Calculated properties

Calculations on Mg2SbPO6 (space group Cmcm, no. 63) with BEEF-vdW yield a calculated minimum direct band gap of 3.556 eV.

Calculations on Pd2Ni5Mn (space group I4/mmm, no. 139) with DFT (PBEsol) yield a volume per atom of 11.7 Å3/atom.

Calculations on CH4N2Se (space group P4/nmm) with r²SCAN+D3(BJ) yield a polycrystalline shear modulus in the Voigt-Reuss-Hill approximation of 9.18 GPa, a Hill Young's modulus E_H of 24.19 GPa, an elastic tensor component C11 of 29.25 GPa, an elastic tensor component C12 of 11.21 GPa and an elastic tensor component C13 of 18.59 GPa.

With rev-vdW-DF2, we obtain for AsS2 (space group Pa-3, no. 205) a calculated E_g of 0.00 eV.

Calculations on GaCoLuO4 (space group Cm, no. 8) (at 3 GPa) with PBEsol+DMFT yield a maximum PM-phase persistent d-shell moment of 2.860 μB and a maximum short-time (τ = 0) d-shell moment of 2.886 μB.

Calculations on InHg2AgSe4 (space group P1, no. 1) with GAM yield a formation enthalpy of -0.21 eV per atom.

With r2SCAN meta-GGA, we obtain for La2Ru2CPb2 (space group C2/m, no. 12) (at 1 GPa) a maximum first-shell bond length around carbon of 1.855 Å and a volume change of -1.248 %.

With DFT (PBEsol), we obtain for Sn2Hg2Sr3 (space group Immm, no. 71) a DOS within ~0.2 eV of E_F of 0.471 states/eV per atom.

Calculations on NiMg2SrF8 (space group P2/m, no. 10) (spins parallel) with HSE06 hybrid DFT yield a calculated E_g of 6.37 eV.

Calculations on Ba2AlBi5 (space group I4mm) with PET-OMat-S (machine-learned potential) yield an elastic tensor component C44 of 15.46 GPa, a Poisson's ratio (Hill) of 0.310, a longitudinal wave velocity of the polycrystalline aggregate of 2.561 km/s, a transverse wave speed c_T in a polycrystalline solid of 1.345 km/s and a θ_D^el of 137.3 K.

With HSE06 hybrid DFT, we obtain for Os4O5 (space group Cmcm, no. 63) (on the lattice of Fe4O5) a DOS within ~0.4 eV of E_F of 0.390 states/eV per atom.

With HSE06 hybrid DFT, we obtain for Al5NiCu4 (space group P4/mmm, no. 123) a volume per atom of 12.9 Å3/atom.

With r²SCAN+rVV10, we obtain for WCoS2Se2 (space group P-3m1, no. 164) a formation enthalpy of -0.39 eV per atom.

Calculations on Al4InSb2As3 (space group I-4m2, no. 119) with optB86b-vdW yield a formation enthalpy of -0.27 eV per atom.

Calculations on palladium sulfide (PdS) (space group P6_3/mmc, no. 194) (+1% biaxial strain in the (0001) plane) with DFT (PBEsol) yield a unit-cell parameter a of 3.623 Å, a unit-cell edge length c of 5.589 Å, a theoretical density of 7.241 g/cm³, an average nearest-neighbor distance ⟨d_NN⟩ of 2.515 Å, a shortest Pd–neighbor distance in the first coordination shell of 2.515 Å and a maximum first-shell bond length around palladium of 2.794 Å. In the lab, unstrained PdS (P42/m) shows a density of 6.7 g/cm³ (300 K).

With r2SCAN meta-GGA, we obtain for Al2CuNiCo (space group P3m1, no. 156) (at 3 GPa) a unit-cell parameter a of 3.899 Å, a unit-cell edge length c of 4.824 Å, a theoretical density of 6.147 g/cm³, an average nearest-neighbor distance ⟨d_NN⟩ of 2.362 Å, a shortest Cu–neighbor distance in the first coordination shell of 2.398 Å and a maximum first-shell bond length around copper of 2.771 Å.

With G0W0+BSE, we obtain for 2H-strontium nickelate (at 3 GPa) (remark: doubtful: the differences between the cells may be largely numerical noise or rounding) a median energy of optical transitions of 6.292 eV.

Calculations on Sc2SrS4 (space group I422, no. 97) with r2SCAN meta-GGA (remark: doubtful: the cell is unstable against strain in DFT) yield an elastic tensor component C11 of 53.22 GPa, an elastic tensor component C12 of 12.24 GPa, an elastic tensor component C13 of 13.82 GPa, an elastic tensor component C33 of 126.3 GPa and an elastic tensor component C44 of -2.19 GPa.

Calculations on AlSrBa2O (space group P4/mmm, no. 123) with MS-PBEl yield a DOS within ~0.2 eV of E_F of 0.645 states/eV per atom.

With WC, we obtain for Pb2BiTaO6 (space group P4/mmm) (at 8 GPa) a DOS within ~0.2 eV of E_F of 0.218 states/eV per atom.

With AM05, we obtain for chalcopyrite CuBSe2 (at 12 GPa) a conduction-band effective mass of 0.40 m₀.

Calculations on GaSr4Si3 (space group Pmm2, no. 25) (+1% uniaxial strain along [001]) with MS-B86bl yield a DOS within ~0.2 eV of E_F of 0.290 states/eV per atom.

With DFT (PBEsol), we obtain for Cu2YGeP (space group I4mm, no. 107) a DOS within ~0.2 eV of E_F of 0.462 states/eV per atom.

With DD-r²SCANH, we obtain for AlGa7Se5S3 (space group P3m1, no. 156) a calculated minimum direct band gap of 2.593 eV.

With HSE06 hybrid DFT, we obtain for Al4FeSc2Ge2 (space group I4/mmm, no. 139) a calculated E_g of 0.00 eV.

With DFT (PBEsol), we obtain for Ni3PtFe2Co2 (space group I4mm, no. 107) a volume per atom of 11.3 Å3/atom.

Calculations on alpha-AuTi3 with r2SCAN meta-GGA yield a theoretical density of 8.470 g/cm³, an average nearest-neighbor distance ⟨d_NN⟩ of 2.869 Å, a unit-cell parameter a of 4.057 Å and a mean distance between the gold site and the 12 closest atoms of 2.869 Å. In the lab, AuTi3 (Pm-3m) shows a = 4.096 Å (L1_2).

Calculations on Sn4Mn (space group Fmmm, no. 69) with MACE-MPA-0 (machine-learned potential) yield a bulk modulus B_0 of 40 GPa.

Calculations on GaBP2 (space group P3m1, no. 156) with SevenNet-l3i5 (machine-learned potential) yield a polycrystalline shear modulus in the Voigt-Reuss-Hill approximation of 50.29 GPa, a Hill Young's modulus E_H of 128.0 GPa, an elastic tensor component C11 of 134.2 GPa, an elastic tensor component C12 of 47.61 GPa, an elastic tensor component C13 of 62.84 GPa and an elastic tensor component C33 of 283.5 GPa.

With HSE06 hybrid DFT, we obtain for VNa3SSe3 (space group R3m, no. 160) (on the lattice of Ag3VSSe3) an average nearest-neighbor distance ⟨d_NN⟩ of 2.325 Å and a mean distance between the sodium site and the 4 closest atoms of 2.572 Å.

With r2SCAN meta-GGA, we obtain for Ru3NbO8 (space group C2/m, no. 12) a shortest Nb–neighbor distance in the first coordination shell of 1.984 Å and a maximum first-shell bond length around niobium of 1.994 Å.

Calculations on Zr6CSb (space group R-3, no. 148) with MS-B86bl yield a volume per atom of 20.9 Å3/atom.